First-principles data

[PBEsol ΔSCF on r²SCAN+rVV10 geometries] clean TiN(100) surface, surface Ti atom (bonded to 5 N, and to Cl of the adsorbate; level with the adsorbate-free surface's top heavy atom; one of 3 alike) beside intact adsorbed WOCl4, 0.86 nm⁻² coverage (remark: its lab check passed, but had no case like this; its calibration, in a metal, may not carry over): core-level Ti 2p3/2 binding energy (from the Fermi level, calibrated to one measured line) = 455.00 eV